formula; symmetry; case; experimental value; method; remark; result
TiMoP2; #44; -; -; SevenNet-l3i5 (machine-learned potential); without LO-TO splitting; top zone-centre optical mode 375 cm^-1
Fe3NiS4; -; sheet; -; PBE; doubtful; computed E_gap 0.00 eV
CdO; F-43m; (110) surface, 7.2 Å film; bulk CdO (Fm-3m): optical gap 2.3 eV (direct); LDA; -; computed E_gap 0.62 eV
HgGeSb2; R3m; Sn substituting for Sb (next to 3 Ge and 1 Hg), 1 in 14; -; PBEsol; -; "a 4.471 Å; cell length c 21.81 Å; average distance from the dopant site to its 4 nearest neighbors 2.759 Å; relative change in volume per atom -0.419 %"
GeSiN2O; Cc; -; -; LDA; -; "a 9.097 Å; b 5.617 Å; cell length c 4.964 Å; density ρ 3.790 g/cm3; ⟨dNN⟩ 1.690 Å; cell angle beta (conventional cell) 90.73 degrees"
Sn2Ge6TeSSe6; #8; -; -; r²SCAN+rVV10; -; electron band mass 0.30 m_0
NaBaPdH3; #194; -; -; PBE; -; mean atomic volume 16.6 Å3/atom
B2 TiFe (110); -; 16.5 Å slab; -; r²SCAN+rVV10; doubtful: it includes the strain energy of another functional's geometry; surface energy σ 3.20 J m⁻²
cristobalite-type germanium(IV) oxide (100); #92; 7.4 Å slab; -; PBE; -; ionization potential 7.51 eV
TaNbN2; #187; P-on-N substitution, 1/18 substitution; -; PBEsol; -; mean density of states in a window of roughly ±0.4 eV centred on EF 0.218 states/eV per atom
RbF (rubidium fluoride); #225; (001) surface, 10.9 Å slab; bulk RbF (NaCl structure, Fm-3m): band gap 10.3 eV; HSE06@PBE; -; computed E_gap 6.80 eV
wurtzite boron nitride (10-10); -; 8.8 Å slab; -; HSE06@PBE; -; ionization potential 7.21 eV
LiAg2 (0001); #164; 20.4 Å slab; -; PBE+D3; -; workfunction 3.99 eV
Z phase (NbCrN); -; Cu-on-Cr substitution, biaxial ε∥ = -1.2% on (001), 25% Cu; -; LDA; -; mean density of states in a window of roughly ±0.4 eV centred on EF 0.474 states/eV per atom
Ag3Sb (100); #59; 7.2 Å slab; -; PBEsol; -; "⟨dNN⟩ 2.882 Å; slab thickness d between the centres of the outermost atoms 5.198 Å; minimum distance between any two atoms 2.795 Å"
GaAl2As3 (11-20); #156; 10.1 Å slab; -; SCAN; -; ionization potential 5.44 eV
Co2InSb (100); #12; 18.1 Å slab; -; PBE; -; workfunction 3.99 eV
Cd4Zn2Te3S3; C2; -; -; PBEsol; -; B0 53 GPa
WGe2 (tungsten digermanide); #139; (110) surface, 11.7 Å slab; -; PBEsol; -; "⟨dNN⟩ 2.586 Å; slab thickness d between the centres of the outermost atoms 9.593 Å; minimum distance between any two atoms 2.535 Å"
TaWSi4 (010); #65; 12.0 Å slab; -; r²SCAN; -; mean density of states in a window of roughly ±0.2 eV centred on EF 0.331 states/eV per atom
A15 niobium-three-tin; #223; -; -; PBEsol; doubtful: the average over energy may be far from the value at the Fermi level itself, and can even change the other way; mean density of states in a window of roughly ±0.4 eV centred on EF 1.168 states/eV per atom
HfTiSi4; #12; Al-on-Si substitution (next to 3 Hf, 4 Si and 1 Ti), 4.17% Al-doped; -; r²SCAN; -; mean density of states in a window of roughly ±0.4 eV centred on EF 0.236 states/eV per atom
galena (lead monosulfide); #225; (001) surface, 9.0 Å slab; -; r²SCAN; doubtful: it includes the strain energy of another functional's geometry; surface energy σ 0.32 J m⁻²
diamond cubic Si; Fd-3m; (001) surface, 5.4 Å film, hydrogen-capped; -; PBE; doubtful: it includes the strain energy of another functional's geometry; surface energy γ relative to the bulk crystal and gas-phase H2 0.496 J m⁻²